Computed values

At the r2SCAN+rVV10 level, the reaction Ru(EtCp)2 → C14H17Ru* + H* (by C-H scission; Ru(EtCp)2 = bis(ethylcyclopentadienyl)ruthenium) at a full inhibitor layer of (dimethylamino)trimethylsilane (bound by SiMe3(NMe2) → SiC5H14N* + ½ H2; 2.0 per nm²) on bare Cu(100) slab (simulation cell cross-section 1.01 nm²) (remark: not checked against measurements; crowded by its periodic images) shows an E<sub>a</sub> from the adsorbed state of 1.98 eV. At the r2SCAN+rVV10 level, the reaction [C6H6N]* + ZrCp(NMe2)3 → NMe2* + [C6H6N]Zr(C5H5)(NMe2)2 (ZrCp(NMe2)3 = (cyclopentadienyl)tris(dimethylamido)zirconium) at a full inhibitor layer of aniline (bound by aniline → C6H6N* + ½ H2; 4.5 per nm²) on clean (100)-oriented TiN surface (simulation cell cross-section 1.78 nm²) (remark: not checked against measurements; from a constrained structure, not a true saddle; its electronic state is in doubt) shows an E<sub>a</sub> from the adsorbed state of 5.42 eV. At the r2SCAN+rVV10 level, HfCl4 adsorbed on a full inhibitor layer of butanethiol (bound by BuSH + NH2* → C4H9S* + NH3; 3.8 per nm²) on amino-functionalized HfO<sub>2</sub>(001) (monoclinic phase, μ-NH<sub>2</sub> coverage 3.8/nm², μ-OH coverage 3.8/nm²) (simulation cell cross-section 1.06 nm²) (remark: not checked against measurements; the slab has a lower form) shows a ΔE<sub>ads</sub> for the molecularly adsorbed state (negative = stable) of -0.35 eV. According to transition-state theory on HSE06-D3(BJ)//r2SCAN+rVV10, tricarbonyl(trimethylenemethane)ruthenium adsorbed on a full inhibitor layer of octylphosphonic acid (bound by OctPO3H2 + OH* → PC8H18O3* + H2O; 4.1 per nm²) on amorphous SiO<sub>2</sub> with 4.1×10¹⁴ OH/cm² (supercell area 1.45 nm², p<sub>gas</sub> = 10 Pa) (remark: not checked against measurements; one patch of a glass that a learned potential made; the slab has a lower form; with estimated vibrations) has a log10(θ) at adsorption-desorption equilibrium for the intact molecule, 250 °C, reactions ignored of -9.2. At the r2SCAN+rVV10 level, the reaction C7H18NSi* → CH2* + C6H16NSi* at a full inhibitor layer of (diethylamino)trimethylsilane (bound by SiMe3(NEt2) → SiC7H18N* + ½ H2; 1.9 per nm²) on bare Ru(0001) slab (simulation cell cross-section 1.57 nm²) (remark: this method missed its lab check on layers' densities and losses) shows an activation energy E<sub>a</sub> of 0.26 eV. At the transition-state theory on optB88-vdW//r2SCAN+rVV10 level, the reaction HfCp(NMe2)3 → C11H22HfN3* + H* (by C-H scission; HfCp(NMe2)3 = (cyclopentadienyl)tris(dimethylamido)hafnium) at a full inhibitor layer of ethanethiol (bound by EtSH → C2H5S* + ½ H2; 6.1 per nm²) on bare W(110) (1.48 nm² cell, gas at 10 Pa) (remark: not checked against measurements; an unconfirmed saddle; with estimated vibrations) shows a log10 of the forward rate constant from the adsorbed state (s⁻¹) at 250 °C of -19.8.